Simulation summary

Task: estimate the TPSS result for YNi2Ge (R-3m).
Answer: electronic density of states near the Fermi level (within about 0.2 eV) 0.633 states/eV per atom and average Fermi velocity 5.085 10⁵ m/s

Task: estimate the r²SCAN result for Cu3In (Pm-3m) (in the unit cell of Ag3In).
Answer: nearest-neighbor distance averaged over all atoms 2.962 Å and mean bond length between the Cu site and its 12 nearest neighbours 2.962 Å